First-principles data

SrGaAl₂Si (P-3m1), (11-20)-oriented surface, 8.4 Å slab | r2SCAN meta-GGA (remark: doubtful: it includes the strain energy of another functional's geometry) | specific surface energy: 0.87 J m⁻²